Computed values

CsHg2AuSi2Te6 in P2/c, (011) surface by r2SCAN+rVV10 -> E$_{surf}$ 0.16 J m-2